Computed values

At the SOGGA11 level, WCoPt2 (space group I4/mmm, No. 139) (spins ferromagnetic) shows a magnetic moment per atom of 0.11 μB per atom. At the GGA-PBEsol level, Cu2MnSiSSe3 (space group Cm, No. 8) shows a magnetic moment per atom of 0.62 μB per atom. According to mBEEF, MnCo2Al (space group Pm-3m, No. 221) has a magnetic moment per atom of 1.20 μB per atom. Measurements on MnCo2Al (B2, Pm-3m) find a saturation moment per atom of 0.72 μB (film, 298 K, Brillouin light scattering). According to HSE, RbMnP (space group P4/nmm) has a magnetic moment per atom of 0.00 μB per atom. At the GGA-PBEsol level, AlMnSb2O8 (space group Cmmm) (on the lattice of CrMnSb2O8) shows a magnetic moment per atom of 0.33 μB per atom. At the r²SCAN+D3(BJ) level, beta-O (space group R-3m) (at 1 GPa) shows a magnetic moment per atom of 1.00 μB per atom. According to r²SCAN, Fe9Co2Mn (space group P4/mmm) has a magnetic moment per atom of 2.59 μB per atom. At the GGA-PBEsol level, Ti2CoAl3 (space group P63/mmc, No. 194) shows a magnetic moment per atom of 0.28 μB per atom. At the HSE level, LuCoGaO4 (space group Cm, No. 8) shows a magnetic moment per atom of 0.00 μB per atom. At the r²SCAN level, FeTaNbO6 (space group Cm) (spins up-up-down) shows a magnetic moment per atom of 0.15 μB per atom. According to GGA-PBEsol, Mo2IrO6 (space group P-3m1) (at 5 GPa) (remark: not the ground state) has a magnetic moment per atom of 0.41 μB per atom. At the GGA-PBEsol level, Mn2NiIn3 (space group P4/mmm, No. 123) (+3% biaxial strain in the (110) plane) shows a magnetic moment per atom of 1.04 μB per atom. According to HSE, Ru5Ni3 (space group Im-3m, No. 229) has a magnetic moment per atom of 0.38 μB per atom. At the GGA-PBEsol level, Mn4Co2PdNi (space group Amm2, No. 38) (remark: doubtful: the cells may differ in a second way, such as a distortion that only some of them made, so their differences needn't come from the stated change) shows a magnetic moment per atom of 2.25 μB per atom. According to GGA-PBEsol, Fe3As (space group P63/mmc, No. 194) (spins 120° order) has a magnetic moment per atom of 0.00 μB per atom. According to PBEsol+SOC, RuNi2Pt2Pd (space group P4/mmm, No. 123) (-2% biaxial strain in the (001) plane) has a magnetic moment per atom of 0.21 μB per atom. At the LMBJ level, RaMoF6 (space group R-3m, No. 166) shows a magnetic moment per atom of 0.25 μB per atom. According to GGA-PBEsol, VHfS4 (space group I-4, No. 82) (spins ferromagnetic) has a magnetic moment per atom of 0.17 μB per atom. At the HSE level, MnFe4Co2Pt (space group I4/mmm, No. 139) shows a magnetic moment per atom of 2.48 μB per atom. At the r²SCAN+D3(BJ) level, Nb2VS2Se4 (space group P3m1) shows a magnetic moment per atom of 0.11 μB per atom. At the OFR2 level, GaMnIr2 (space group P4/mmm, No. 123) (spins parallel) shows a magnetic moment per atom of 1.00 μB per atom. At the r²SCAN level, SnSiFe6Ge4 (space group P6/mmm, No. 191) shows a magnetic moment per atom of 0.98 μB per atom. According to v2-sregTM, Fe3Ir2Ni5 (space group P3m1, No. 156) has a magnetic moment per atom of 1.13 μB per atom. At the GGA-PBEsol level, V2OF5 (space group C2, No. 5) shows a magnetic moment per atom of 0.38 μB per atom. At the r²SCAN level, RuPd2Au6 (space group Immm, No. 71) (remark: doubtful) shows a magnetic moment per atom of 0.31 μB per atom. At the DFT-LDA level, Cr2Au3Cu (space group P4/mmm, No. 123) (remark: not the ground state) shows a magnetic moment per atom of 1.24 μB per atom. According to DFT-LDA, Hf2MoSnTe6S2 (space group P2/m, No. 10) has a magnetic moment per atom of 0.12 μB per atom. According to r²SCAN, IrF4 (space group Fdd2, No. 43) (+1% biaxial strain in the (100) plane) has a magnetic moment per atom of 0.20 μB per atom. According to r²SCAN-L, FeNi8Au2 (space group C2/m, No. 12) has a magnetic moment per atom of 0.70 μB per atom. At the GGA-PBEsol level, Hf2Ir2Co2GaAl (space group P-4m2, No. 115) shows a magnetic moment per atom of 0.24 μB per atom. According to PBEsol+SOC, Cs2KVBr6 (space group Fm-3m, No. 225) (spins alternating (001) planes) has a magnetic moment per atom of 0.00 μB per atom. At the r²SCAN level, PtCo4Ni3 (space group Pmm2, No. 25) (-2% biaxial strain in the (010) plane) shows a magnetic moment per atom of 1.23 μB per atom.